First-principles data

We ran MEAM (force field) on CoNiMn2 (No. 25) and found that its polycrystalline shear modulus in the Voigt-Reuss-Hill approximation is 57.88 GPa, its E_Hill is 155.6 GPa, its Hill-averaged Poisson ratio is 0.344, its isotropic aggregate V_P is 5.466 km s⁻¹, its isotropic aggregate V_S is 2.667 km s⁻¹ and its elastic-constant Debye temperature T_D is 394.0 K.